Simulation summary

According to r2SCAN, LaPd2Sn2 (C2/m, monoclinic) has a spectral width of the indefinite-permittivity range of 0.00 eV and an avg. Im ε_inter for λ from 800 to 2500 nm of 24.
According to r2SCAN, Ag2Zn3 (Immm, orthorhombic) has a spectral width of the indefinite-permittivity range of 0.00 eV and an avg. Im ε_inter for λ from 800 to 2500 nm of 35.